| Crystal | Symmetry | Theory | Principal component of the electric field gradient at the tin site [×10²¹ V/m²] | ηQ(Sn) |
|---|---|---|---|---|
| SnZnMgSc | Pmmm, no. 47 | r2SCAN meta-GGA | 16.4 | 0.59 |